According to DFT-r2SCAN, TiNi$_2$Au [Pmmn, #59] has a plasma frequency of 3.73 eV, a v$_F$,rms of 3.61 ×10⁵ m/s, a resistivity–mean free path product (ρλ) of 13.5 ×10⁻¹⁶ Ω m², an ω$_p$,min of 3.04 eV, a max. plasma freq. of 4.09 eV and an electrical resistivity times electron mean free path (ρ·λ) for transport along the best axis of 10.6 ×10⁻¹⁶ Ω m². According to r²SCAN+U, Na$_3$Cr$_3$TiO$_8$ [R$\bar{3}$m, #166] has a distance to the convex hull of 12 meV per atom and a density of 4.06 g cm⁻³. At the DFT-r2SCAN level, Y$_3$Ni$_4$Sn$_2$ [C2/m, #12] shows an interband contribution to ε$_2$ at 0.5 eV of 89, an interband contribution to ε$_2$ at 0.75 eV of 46, an interband contribution to ε$_2$ at 1 eV of 28, an interband contribution to ε$_2$ at 1.25 eV of 22, an interband contribution to ε$_2$ at 1.5 eV of 20 and an interband contribution to ε$_2$ at 2 eV of 16. At the DFT-r2SCAN level, Y$_2$NiRhB$_2$N$_2$ [P$\bar{4}$m2, #115] shows a 4d-projected local density of states at the Fermi level per eV per yttrium atom of 0.38, a 3d-projected local density of states at the Fermi level per eV per nickel atom of 0.40, a 4d-projected local density of states at the Fermi level per eV per rhodium atom of 0.47, a 2p-projected local density of states at the Fermi level per eV per boron atom of 0.16 and a 2p-projected local density of states at the Fermi level per eV per nitrogen atom of 0.10. At the DFT-r2SCAN level, TiNi4Rh [F-43m] shows a Curie temperature T$_C$ of 289 K, a MFA critical temperature T$_c$ of 363 K, a Weiss temperature of 197 K and a spin-wave bandwidth of 571 meV. According to DFT-r2SCAN, Ba2ZnGa3Ge4 [P-4m2] has a plasma frequency of 4.98 eV, a v$_F$,rms of 9.60 ×10⁵ m/s, a resistivity–mean free path product (ρλ) of 21.5 ×10⁻¹⁶ Ω m², an ω$_p$,min of 1.16 eV, a max. plasma freq. of 6.04 eV and an electrical resistivity times electron mean free path (ρ·λ) for transport along the best axis of 15.0 ×10⁻¹⁶ Ω m². According to DFT-r2SCAN, cadmium silicon arsenide (CdSiAs$_2$) [P$\bar{4}$m2, #115] has a nearest-neighbour bond length d(Si–As) of 2.40 angstrom and a nearest-neighbour bond length d(Cd–As) of 2.61 angstrom. According to DFT-r2SCAN, Ca$_2$PdSn$_3$ [Cm, #8] has a Pd 4d orbital occupancy per atom of 9.5, an occupied Pd 4d band center relative to the Fermi level of -3.28 eV, a Sn 5s orbital occupancy per atom of 1.6, an occupied Sn 5s band center relative to the Fermi level of -7.59 eV, a Sn 5p orbital occupancy per atom of 3.1 and an occupied Sn 5p band center relative to the Fermi level of -2.88 eV. At the DFT-r2SCAN level, Hf$_2$Fe$_2$Ir$_2$GaAl [P$\bar{4}$m2, #115] shows a heat of formation of -0.62 eV per atom. At the DFT-r2SCAN level, CaSn2O2(PO4)2 [Fddd] shows a 44 component of the elastic stiffness tensor in Voigt notation of 54.3 GPa, a 55 component of the elastic stiffness tensor in Voigt notation of 50.1 GPa and a 66 component of the elastic stiffness tensor in Voigt notation of 90.5 GPa. According to DFT-r2SCAN, AgCu2InS4 [I-42m] has a 11 component of the elastic stiffness tensor in Voigt notation of 82.4 GPa, a 12 component of the elastic stiffness tensor in Voigt notation of 71.4 GPa, a 13 component of the elastic stiffness tensor in Voigt notation of 69.5 GPa, a 33 component of the elastic stiffness tensor in Voigt notation of 89.0 GPa, a 44 component of the elastic stiffness tensor in Voigt notation of 22.2 GPa and a 66 component of the elastic stiffness tensor in Voigt notation of 30.0 GPa. At the DFT-r2SCAN level, ScZr2Rh9 [P4/mmm] shows a spectral reflectance R(λ) at 450 nm of 53 %, a spectral reflectance R(λ) at 550 nm of 56 %, a spectral reflectance R(λ) at 633 nm of 70 % and a spectral reflectance R(λ) at 650 nm of 71 %. At the r²SCAN+rVV10 level, SrGeAs$_2$ [C2/c, #15] shows an avg. Bader charge (Sr) of 1.46 e, an avg. Bader charge (Ge) of 0.48 e and an avg. Bader charge (As) of -0.97 e. At the DFT-r2SCAN level, Ti$_5$MnSn$_3$ [P6$_3$/mcm, #193] shows a magnitude of the Mn spin magnetic moment with spin-orbit coupling of 2.02 μ_B. According to r²SCAN+rVV10, Y$_2$ScIn$_3$Te$_6$ [C2/m, #12] has an average volume of yttrium atoms by Bader partitioning of 16.6 Å3, an average volume of scandium atoms by Bader partitioning of 12.3 Å3, an average volume of indium atoms by Bader partitioning of 29.0 Å3 and an average volume of tellurium atoms by Bader partitioning of 42.3 Å3. At the DFT-r2SCAN level, Sc$_2$MoIr$_5$B$_2$ [P4/mbm, #127] shows a (ρλ)_max (worst transport axis) of 48.2 ×10⁻¹⁶ Ω m². At the r²SCAN+rVV10 level, BaCaTe2 [C2/m] shows an average volume per atom of 37.5 Å^3/atom. At the DFT-r2SCAN level, La$_2$RhPd$_3$Si$_4$ [P$\bar{4}$m2, #115] shows a Pd 4d orbital occupancy per atom of 9.2, an occupied Pd 4d band center relative to the Fermi level of -4.18 eV, a Si 3p orbital occupancy per atom of 2.8 and an occupied Si 3p band center relative to the Fermi level of -3.41 eV. According to r²SCAN+rVV10 shifted to the HSE06 gap, C13H8F2N4S [C2/c] has a refractive index for 589 nm light polarised parallel to the c-axis of 1.69, a refractive index along the b axis at 589 nm of 2.08 and a n(589 nm) for E ⊥ bc of 2.22. According to DFT-r2SCAN, MgNbRu2 [P4/mmm] has an avg. Bader charge (Mg) of 1.58 e, an avg. Bader charge (Nb) of 1.25 e and an avg. Bader charge (Ru) of -1.41 e. According to DFT-r2SCAN, La2NiAu3Al4 [P-4m2] has an interband contribution to ε$_2$ at 0.5 eV of 66, an interband contribution to ε$_2$ at 0.75 eV of 39, an interband contribution to ε$_2$ at 1 eV of 31, an interband contribution to ε$_2$ at 1.25 eV of 22, an interband contribution to ε$_2$ at 1.5 eV of 16 and an interband contribution to ε$_2$ at 2 eV of 13. At the r²SCAN+U level, Na$_2$TiVO$_5$ [Cmc2$_1$, #36] shows an energy separation between the spin-up and spin-down valence band maxima of 1.56 eV and an energy of the other spin channel's band edge above the conduction band minimum of 0.41 eV. At the DFT-r2SCAN level, Au$_6$ZnAl$_2$ [Fmmm, #69] shows a CIE 1976 lightness of 89, a CIE 1976 a* coordinate of 2, a b* of 6 and a chroma C* of 6. At the DFT-HSE06 level, Rb$_2$Cu(CO$_3$)$_2$ [C2/m, #12] shows a calculated min. direct gap of 3.84 eV.